First-principles data

bare Ru(0001) versus amorphous Si3N4 with 4.3 F and 4.3 NH per nm², initial uptake of tricarbonyl(trimethylenemethane)ruthenium after the inhibitor (dimethylamino)trimethylsilane (100 Pa; a layer with a one-molecule gap in each cell wherever it stays), precursor pressure of 10 Pa
functional: transition-state theory on rev-vdW-DF2//r2SCAN+rVV10 (no better than guessing on published processes)
remark: this method missed its lab check on sticking probabilities; first steps on ideal surfaces, not a film's selectivity; one patch of a glass that a learned potential made; the limits are for a further step that takes 1 s or no time; the slab has a lower form; this approach missed its lab check on selectivity; uptake on Ru(0001) may be too high; uptake on fluorinated Si3N4 may be too low
lower limit of log10 of the uptake rate on Ru(0001) over that on fluorinated Si3N4 (250 °C): 13.3
lower limit of log10 of the uptake rate on Ru(0001) over that on fluorinated Si3N4 (350 °C): 11.9
upper limit of log10 of the uptake rate on Ru(0001) over that on fluorinated Si3N4 (250 °C): 16.2
upper limit of log10 of the uptake rate on Ru(0001) over that on fluorinated Si3N4 (350 °C): 15.1